First-principles data

Ge–N bond cleavage in Ge(OH)<sub>3</sub>-NHGe(OH)<sub>3</sub> (a cluster model of an oxidized germanium nitride surface) by H<sub>3</sub>PO<sub>4</sub> in aqueous solution (3 additional explicit water molecules, 1 M etchant, associative mechanism) was studied in ωB97M-V/C-PCM//B3LYP-D4 (remark: this method missed its lab check; the change with temperature is unreliable), where its log10 k (Eyring, per bond, k in s⁻¹, 80 °C, 1 M etchant) equals 6.6 and its log10 k (Eyring, per bond, k in s⁻¹, 160 °C, 1 M etchant) equals 5.5.
the aqueous cleavage of the Si-Si bond of SiH3-SiH3 (a cluster model of silicon) by water (helped by NH3) (3 additional explicit water molecules, 1 M etchant, associative mechanism) was studied in LC-ωPBE-D3(BJ)/SMD//B3LYP-D4 (remark: this method missed its lab check; the change with temperature is unreliable), where its log10 k (Eyring, per bond, k in s⁻¹, 80 °C, 1 M etchant) equals -2.4.
Within ωB97M-V/C-PCM//B3LYP-D4, the cleavage of the Si–O bond by HF in water for the Si(OSiH<sub>3</sub>)(OH)<sub>2</sub>-OSiH<sub>3</sub> cluster model of SiO<sub>2</sub> (3 additional explicit water molecules, 1 M etchant, associative mechanism) (remark: this method missed its lab check; the change with temperature is unreliable) is found to have a log10 k (Eyring, per bond, k in s⁻¹, 80 °C, 1 M etchant) of 1.8.
the aqueous cleavage of the Si-O bond of Si(CH3)3-OSiH3 (a cluster model of a low-k organosilicate) by HF2⁻ with NH4⁺ (3 further explicit waters, etchant at 1 mol/L, its parts already together, direct path with no adduct) was studied in r²SCAN-D4/SMD//B3LYP-D4 (remark: this method missed its lab check; the change with temperature is unreliable), where its decadic logarithm of the Eyring–Polanyi rate per bond in s⁻¹ at 80 °C with the pre-formed etchant complex at 1 mol dm⁻³ equals 0.2.
Within DLPNO-CCSD(T)/CBS//B3LYP-D4 plus ωB97M-V/SMD solvation, Ge–H bond scission by HF<sub>2</sub>⁻(aq) in the GeH(GeH<sub>3</sub>)<sub>2</sub>-H cluster model of germanium (reactants plus 3 explicit H2O, etchant conc. 1 M, direct non-adduct route) (remark: this method missed its lab check; the change with temperature is unreliable; ωB97M-V's barriers for Ge and SiGe are far above those from measured etch rates) is found to have a log10 k (Eyring, per bond, k in s⁻¹, 80 °C, 1 M etchant) of -11.3.
aqueous-phase Si–O bond scission in the SiO<sub>2</sub> cluster model Si(OH)<sub>3</sub>-OSiH<sub>3</sub> by HO<sub>2</sub>⁻ without O–O cleavage in the anion (3 additional explicit water molecules, 1 M etchant, associative mechanism) was studied in DLPNO-CCSD(T)/CBS//B3LYP-D4 plus ωB97M-V/SMD solvation (remark: this method missed its lab check; the change with temperature is unreliable), where its log10 k (Eyring, per bond, k in s⁻¹, 80 °C, 1 M etchant) equals 2.6.
Within ωB97M-V/C-PCM//B3LYP-D4, the aqueous cleavage of the Si-N bond of Si(NH2)2(OH)-NHSiH3 (a cluster model of silicon nitride) by OH⁻ (1 further explicit water, etchant at 1 mol/L, associative path) (remark: this method missed its lab check; the change with temperature is unreliable; with so few waters the separated reactants lie too high, so the etchant seems too reactive; ωB97M-V's Si-N barriers are far below those from measured etch rates) is found to have a log10 k (Eyring, per bond, k in s⁻¹, 80 °C, 1 M etchant) of 5.2.
Within LC-ωPBE-D3(BJ)/SMD//B3LYP-D4, OH⁻-mediated Si–O bond scission in the SiO<sub>2</sub> model cluster Si(OH)<sub>3</sub>-OSiH<sub>3</sub> in water (3 additional explicit water molecules, 1 M etchant, associative mechanism) (remark: this method missed its lab check; the change with temperature is unreliable) is found to have a log10 k (Eyring, per bond, k in s⁻¹, 80 °C, 1 M etchant) of 3.8.
the aqueous oxidation of the Si-H bond of Si(OH)-H on an edge of a ten-atom cage cut from silicon and capped with H, as on a (100) face (a cluster model of silicon) by peracetic acid (stepwise oxidation mechanism, 3 additional explicit waters, etchant concentration 1 mol/L) was studied in LC-ωPBE-D3(BJ)/SMD//B3LYP-D4 (remark: this method missed its lab check; the change with temperature is unreliable), where its log10 k (Eyring, per bond, k in s⁻¹, 80 °C, 1 M etchant) equals -5.2.
acid hydrolysis of the Si–O bond in the low-k organosilicate cluster model Si(OSiH<sub>3</sub>)<sub>2</sub>(CH<sub>3</sub>)-OSiH<sub>3</sub> by aqueous H<sub>3</sub>O⁺ (3 additional explicit water molecules, 1 M etchant, associative mechanism) was studied in PBE0-D3(BJ)/SMD//B3LYP-D4 (remark: this method missed its lab check; the change with temperature is unreliable; probably too high, as the hydronium must stay beside the bond), where its log10 k (Eyring, per bond, k in s⁻¹, 80 °C, 1 M etchant) equals -3.1 and its log10 k (Eyring, per bond, k in s⁻¹, 160 °C, 1 M etchant) equals -2.0.
Within LC-ωPBE-D3(BJ)/SMD//B3LYP-D4, the aqueous cleavage of the Si-N bond of Si(NH2)-NH at a corner of the cage Si4(NH)6, whose other corners bear H (a cluster model of silicon nitride) by HF (3 further explicit waters, etchant at 1 mol/L, direct path with no adduct) (remark: this method missed its lab check; the change with temperature is unreliable; ωB97M-V's Si-N barriers are far below those from measured etch rates) is found to have a log10 k (Eyring, per bond, k in s⁻¹, 80 °C, 1 M etchant) of 11.1.
Within PBE0-D3(BJ)/SMD//B3LYP-D4, the aqueous oxidation of the Ge-Ge bond of GeH3-GeH3 (a cluster model of germanium) by HO2⁻ (one-step oxidation, [etchant] = 1 M, 3 extra explicit H2O) (remark: this method missed its lab check; the change with temperature is unreliable; ωB97M-V's barriers for Ge and SiGe are far above those from measured etch rates) is found to have a log10 k (Eyring, per bond, k in s⁻¹, 80 °C, 1 M etchant) of -4.8.
OH⁻ attack on GeH<sub>2</sub>(SiH<sub>3</sub>)–H (molecular model of SiGe) in water with rupture of the Ge–H bond (reactants plus 3 explicit H2O, etchant conc. 1 M, direct non-adduct route) was studied in ωB97M-V/C-PCM//B3LYP-D4 (remark: this method missed its lab check; the change with temperature is unreliable; ωB97M-V's barriers for Ge and SiGe are far above those from measured etch rates), where its log10 k (Eyring, per bond, k in s⁻¹, 80 °C, 1 M etchant) equals -6.5.
Within r²SCAN-D4/SMD//B3LYP-D4, the aqueous cleavage of the Al-O bond of Al(OH)2(H2O)-OAl(OH)2(H2O) (a cluster model of Al2O3) by acid hydrolysis with H3O⁺ (3 further explicit waters, etchant at 1 mol/L, hydrolysis) (remark: this method missed its lab check; the change with temperature is unreliable; the metal has fewer neighbors than in many solids, so may react far more easily than its film; the metal may hold too few waters; ωB97M-V's barriers on metals are below measured ones; forms with a further bridge, which can be much lower, were left out) is found to have a log10 k (Eyring, per bond, k in s⁻¹, 80 °C, 1 M etchant) of 5.4 and a log10 k (Eyring, per bond, k in s⁻¹, 160 °C, 1 M etchant) of 6.4.
the aqueous oxidation of the Si-Si bond of Si(OH)2F-SiH3 (a cluster model of silicon) by peracetic acid (3 further explicit waters, etchant at 1 mol/L, multistep oxidation) was studied in LC-ωPBE-D3(BJ)/SMD//B3LYP-D4 (remark: this method missed its lab check; the change with temperature is unreliable), where its log10 k (Eyring, per bond, k in s⁻¹, 80 °C, 1 M etchant) equals -1.1.
Within DLPNO-CCSD(T)/CBS//B3LYP-D4 plus ωB97M-V/SMD solvation, the aqueous cleavage of the Si-H bond of SiH(SiH3)2-H (a cluster model of silicon) by water (helped by H3PO4) (3 further explicit waters, etchant at 1 mol/L, direct path with no adduct) (remark: this method missed its lab check; the change with temperature is unreliable) is found to have a log10 k (Eyring, per bond, k in s⁻¹, 80 °C, 1 M etchant) of -11.1 and a log10 k (Eyring, per bond, k in s⁻¹, 160 °C, 1 M etchant) of -8.4.
the cleavage of the Ge–Ge bond in GeH(OH)<sub>2</sub>-GeH<sub>3</sub> (Ge cluster model) by HF in aqueous solution (3 additional explicit water molecules, 1 M etchant, associative mechanism) was studied in ωB97M-V/C-PCM//B3LYP-D4 (remark: this method missed its lab check; the change with temperature is unreliable; ωB97M-V's barriers for Ge and SiGe are far above those from measured etch rates), where its log10 k (Eyring, per bond, k in s⁻¹, 80 °C, 1 M etchant) equals -10.6.
the aqueous cleavage of the Si-O bond of Si(OH)3-OPO(OH)2 (a cluster model of phosphosilicate glass) by HF with H3O⁺ (3 further explicit waters, etchant at 1 mol/L, its parts already together, associative path) was studied in PBE0-D3(BJ)/SMD//B3LYP-D4 (remark: this method missed its lab check; the change with temperature is unreliable), where its decadic logarithm of the Eyring–Polanyi rate per bond in s⁻¹ at 80 °C with the pre-formed etchant complex at 1 mol dm⁻³ equals 6.7.
Within LC-ωPBE-D3(BJ)/SMD//B3LYP-D4, H<sub>3</sub>O⁺-assisted hydrolysis of GaF<sub>2</sub>(H<sub>2</sub>O)–OGa(OH)<sub>2</sub>(H<sub>2</sub>O) (a cluster mimicking Ga<sub>2</sub>O<sub>3</sub>) at the Ga–O bond in water (with 3 extra water molecules treated explicitly, 1 mol L⁻¹ etchant, via hydrolysis) (remark: this method missed its lab check; the change with temperature is unreliable; the metal has fewer neighbors than in many solids, so may react far more easily than its film; the metal may hold too few waters; ωB97M-V's barriers on metals are below measured ones; forms with a further bridge, which can be much lower, were left out) is found to have a log10 k (Eyring, per bond, k in s⁻¹, 80 °C, 1 M etchant) of 7.2 and a log10 k (Eyring, per bond, k in s⁻¹, 160 °C, 1 M etchant) of 6.4.
Within ωB97M-V/C-PCM//B3LYP-D4, the SiON wet-etch step in which F⁻ cleaves the Si-O bond of the model cluster Si(NHSiH<sub>3</sub>)<sub>2</sub>(OH)-OSiH<sub>3</sub> in water (3 additional explicit water molecules, 1 M etchant, associative mechanism) (remark: this method missed its lab check; the change with temperature is unreliable) is found to have a log10 k (Eyring, per bond, k in s⁻¹, 80 °C, 1 M etchant) of 1.7.
Within ωB97M-V/C-PCM//B3LYP-D4, aqueous Ti-O scission with Cl⁻ as the etching species (Ti(OH)<sub>3</sub>-OTi(OH)<sub>3</sub> cluster for TiO<sub>2</sub>) (3 additional explicit H₂O, etchant at 1 mol L⁻¹, path starting with binding of the new group at the metal center) (remark: this method missed its lab check; the change with temperature is unreliable; the metal has fewer neighbors than in many solids, so may react far more easily than its film; the metal may hold too few waters; ωB97M-V's barriers on metals are below measured ones; forms with a further bridge, which can be much lower, were left out) is found to have a log10 k (Eyring, per bond, k in s⁻¹, 80 °C, 1 M etchant) of 1.8.
Within ωB97M-V/C-PCM//B3LYP-D4, the aqueous Si(OSiH<sub>3</sub>)(OH)<sub>2</sub>-OSiH<sub>3</sub> + H<sub>2</sub>O<sub>2</sub> reaction (Si–O cleaved, etchant O–O bond preserved, SiO<sub>2</sub> cluster model) (3 additional explicit water molecules, 1 M etchant, associative mechanism) (remark: this method missed its lab check; the change with temperature is unreliable) is found to have a log10 k (Eyring, per bond, k in s⁻¹, 80 °C, 1 M etchant) of -1.5.
the aqueous Si–Sn oxidation reaction between H<sub>2</sub>O<sub>2</sub> and the SiH<sub>2</sub>(OH)–SnH<sub>3</sub> molecular cluster model of SiGeSn (stepwise oxidation mechanism, 3 additional explicit waters, etchant concentration 1 mol/L) was studied in LC-ωPBE-D3(BJ)/SMD//B3LYP-D4 (remark: this method missed its lab check; the change with temperature is unreliable; a lower path may exist), where its log10 k (Eyring, per bond, k in s⁻¹, 80 °C, 1 M etchant) equals -5.1.
Within ωB97M-V/C-PCM//B3LYP-D4, the NH<sub>3</sub>-aided breaking of the Si-Si bond by H2O under aqueous conditions in silicon modeled as the cluster Si(SiH<sub>3</sub>)F<sub>2</sub>-SiH<sub>3</sub> (3 additional explicit water molecules, 1 M etchant, associative mechanism) (remark: this method missed its lab check; the change with temperature is unreliable) is found to have a log10 k (Eyring, per bond, k in s⁻¹, 80 °C, 1 M etchant) of 5.4.
the attack of HF in water that breaks the Ge-Ge bond of GeH(GeH<sub>3</sub>)(SiH<sub>3</sub>)-GeH<sub>3</sub> (a model cluster for SiGe) (reactants plus 3 explicit H2O, etchant conc. 1 M, direct non-adduct route) was studied in PBE0-D3(BJ)/SMD//B3LYP-D4 (remark: this method missed its lab check; the change with temperature is unreliable; ωB97M-V's barriers for Ge and SiGe are far above those from measured etch rates), where its log10 k (Eyring, per bond, k in s⁻¹, 80 °C, 1 M etchant) equals -13.7.
Si–N bond cleavage by H2O, aided by H<sub>2</sub>PO<sub>4</sub>⁻(aq), in the Si(NH<sub>2</sub>)<sub>3</sub>-N(SiH<sub>3</sub>)<sub>2</sub> cluster model of silicon nitride (3 additional explicit water molecules, 1 M etchant, associative mechanism) was studied in PBE0-D3(BJ)/SMD//B3LYP-D4 (remark: this method missed its lab check; the change with temperature is unreliable; probably overstates the barrier, as another protonated group would leave first; a lower path may exist; ωB97M-V's Si-N barriers are far below those from measured etch rates), where its log10 k (Eyring, per bond, k in s⁻¹, 80 °C, 1 M etchant) equals -4.8 and its log10 k (Eyring, per bond, k in s⁻¹, 160 °C, 1 M etchant) equals -1.3.
Within r²SCAN-D4/SMD//B3LYP-D4, NH<sub>2</sub>O⁻-mediated Si–O bond scission in the SiO<sub>2</sub> model cluster Si(OSiH<sub>3</sub>)<sub>2</sub>(OH)-OSiH<sub>3</sub> in water (3 additional explicit water molecules, 1 M etchant, associative mechanism) (remark: this method missed its lab check; the change with temperature is unreliable; B3LYP-D4 and ωB97M-V disagree, so the saddle may be misplaced; a lower path may exist) is found to have a log10 k (Eyring, per bond, k in s⁻¹, 80 °C, 1 M etchant) of 2.9.
Ge–O bond cleavage in Ge(OH)<sub>3</sub>-OSiH<sub>3</sub> (a cluster model of SiGe oxide) by HCl in aqueous solution (1 M pre-complexed etchant, +3 explicit H2O, associative route) was studied in LC-ωPBE-D3(BJ)/SMD//B3LYP-D4 (remark: this method missed its lab check; the change with temperature is unreliable), where its decadic logarithm of the Eyring–Polanyi rate per bond in s⁻¹ at 80 °C with the pre-formed etchant complex at 1 mol dm⁻³ equals 5.8.
Within PBE0-D3(BJ)/SMD//B3LYP-D4, the aqueous cleavage of the Si-N bond of Si(NH2)3-N(SiH3)2 (a cluster model of silicon nitride) by H2F3⁻ (3 further explicit waters, etchant at 1 mol/L, associative path) (remark: this method missed its lab check; the change with temperature is unreliable; probably overstates the barrier, as another protonated group would leave first; ωB97M-V's Si-N barriers are far below those from measured etch rates) is found to have a log10 k (Eyring, per bond, k in s⁻¹, 80 °C, 1 M etchant) of 1.6.
Within r²SCAN-D4/SMD//B3LYP-D4, the aqueous cleavage of the Ga-O bond of Ga(OH)2(H2O)-OSn(OH)3 (a cluster model of an oxide of In, Ga, Zn or Sn, such as IGZO or ITO) by H2O2 (keeping its O-O bond) (3 additional explicit H₂O, etchant at 1 mol L⁻¹, path starting with binding of the new group at the metal center) (remark: this method missed its lab check; the change with temperature is unreliable; the metal has fewer neighbors than in many solids, so may react far more easily than its film; the metal may hold too few waters; ωB97M-V's barriers on metals are below measured ones; forms with a further bridge, which can be much lower, were left out) is found to have a log10 k (Eyring, per bond, k in s⁻¹, 80 °C, 1 M etchant) of 3.9.
Within ωB97M-V/C-PCM//B3LYP-D4, rupture of the silicon–carbon bond of the low-k organosilicate model compound Si(CH<sub>3</sub>)<sub>2</sub>(OH)-CH<sub>3</sub> by HF in an aqueous medium (3 extra explicit H2O, [etchant] = 1 M, dissociative mechanism) (remark: this method missed its lab check; the change with temperature is unreliable) is found to have a log10 k (Eyring, per bond, k in s⁻¹, 80 °C, 1 M etchant) of -13.1.
the aqueous-phase Si-H cleavage reaction between HF and the Si(SiH<sub>3</sub>)<sub>2</sub>(OH)-H cluster representing silicon (3 additional explicit water molecules, 1 M etchant, associative mechanism) was studied in PBE0-D3(BJ)/SMD//B3LYP-D4 (remark: this method missed its lab check; the change with temperature is unreliable), where its log10 k (Eyring, per bond, k in s⁻¹, 80 °C, 1 M etchant) equals 2.1.